DFT results

compound; system; method; remark; mean ICOHP for I-Ti pairs where the added I binds to 1 Ti [eV]; average I–Ti ICOBI of added I atoms coordinated to 1 Ti
TiN(100) + 5.6 I/nm² (adsorbed on the bare surface); cell area 0.71 nm²; r²SCAN+rVV10; from a provisional projection; -3.64; 0.93